Calculated properties

compound  space group  case  functional  remark  result
wurtzite zinc monosulfide  No. 186  biaxially strained by -3.6% in the (11-20) plane  PET-OMat-S (machine-learned potential)  -  strain energy 21.26 meV/atom; average in-plane stress (σxx + σyy)/2 (tensile > 0) -4.485 GPa
PtNiO4  C2/m  -2% biaxial strain in the (100) plane  rev-vdW-DF2  -  strain energy 10.92 meV/atom; average in-plane stress (σxx + σyy)/2 (tensile > 0) -8.204 GPa
Nb6CN2  P-3m1  -3% biaxial strain in the (0001) plane  MACE-MPA-0 (machine-learned potential)  -  strain energy 31.12 meV/atom; average in-plane stress (σxx + σyy)/2 (tensile > 0) -12.21 GPa
SiSn  Cm  +4.5% shear strain between [100] and [010]  PW91  -  strain energy 5.491 meV/atom; τ 1.443 GPa
WMoS2Se2  P-6m2  +2.4% biaxial strain in the (0001) plane  MACE-MPA-0+D3(BJ) (machine-learned potential)  -  strain energy 18.14 meV/atom; average in-plane stress (σxx + σyy)/2 (tensile > 0) 5.941 GPa
ScAlIn2O6  No. 146  biaxially strained by -1.2% in the (10-10) plane  DFT-PBEsol  -  strain energy 3.251 meV/atom; average in-plane stress (σxx + σyy)/2 (tensile > 0) -3.596 GPa
TiSiN2O  No. 4  biaxially strained by +3% in the (001) plane  DFT (LDA)  -  strain energy 13.13 meV/atom; average in-plane stress (σxx + σyy)/2 (tensile > 0) 5.313 GPa
MnNiAs2  No. 164  (0001) plane strained biaxially by -3.6%, remaining dimensions unchanged  MACE-MPA-0 (machine-learned potential)  not the ground state; doubtful: it relaxed to a cell whose proportions differ from the given one's by over 8%  strain energy 29.49 meV/atom; average in-plane stress (σxx + σyy)/2 (tensile > 0) -7.815 GPa